DFT results

| Crystal | System | Method | Remark | Result |
|---|---|---|---|---|
| freestanding HfO$_{2}$ membrane with ($\bar{1}$01) faces and 8 cation layers, derived from the monoclinic P21/c polymorph | ε$_{∥}$ = -3% (biaxial), no surface passivation | r2SCAN+rVV10 | not checked against measurements | average bond length d$_{avg}$ of surface O coordinated to 2 metal atoms 2.01 Å; mean Bader charge of 2-coordinate oxygen at the surface -1.25 e; average bond length d$_{avg}$ of surface O coordinated to 3 metal atoms 2.09 Å; mean Bader charge of 3-coordinate oxygen at the surface -1.31 e |
| free-standing Hf$_{0.5}$Zr$_{0.5}$O$_{2}$ slab (parent phase: antipolar orthorhombic Pbca, orientation: (010), cation layers: 6) | indexed with a = 10.0 Å, b = 5.2 Å, c = 5.1 Å, alternating Hf/Zr planes, +3% in-plane biaxial strain, unpassivated | r2SCAN+rVV10 | not checked against measurements; it may have no barrier to the lower form; only metastable | mean M–(μ_2-O) bond distance on the face with the lower vacuum energy level 1.96 Å; Bader charge averaged over O sites bound to 2 cations on the face of lower vacuum level -1.22 e; mean M–(μ_3-O) bond distance on the face with the lower vacuum energy level 2.11 Å; Bader charge averaged over O sites bound to 3 cations on the face of lower vacuum level -1.34 e; mean M–(μ_4-O) bond distance on the face with the lower vacuum energy level 2.21 Å; Bader charge averaged over O sites bound to 4 cations on the face of lower vacuum level -1.37 e |
| free-standing ZrO$_{2}$ slab (parent phase: antipolar orthorhombic Pbca, orientation: (201), cation layers: 3) | indices based on a 10.1 × 5.3 × 5.1 Å unit cell, bare surfaces | r2SCAN+rVV10 | not checked against measurements; the film left that phase as it relaxed, and what it became depends on the search | average bond length d$_{avg}$ of surface O coordinated to 2 metal atoms 2.03 Å; mean Bader charge of 2-coordinate oxygen at the surface -1.29 e; average bond length d$_{avg}$ of surface O coordinated to 3 metal atoms 2.16 Å; mean Bader charge of 3-coordinate oxygen at the surface -1.30 e |
| a free-standing (001) film of 6 cation layers cut from brookite (Pbca) TiO2 | indexed on a 9.2 × 5.4 × 5.1 Å cell, in-plane lattice relaxed, with areas as cut, bare | r2SCAN+rVV10 | not checked against measurements | average bond length d$_{avg}$ of surface O coordinated to 2 metal atoms 1.83 Å; mean Bader charge of 2-coordinate oxygen at the surface -1.12 e |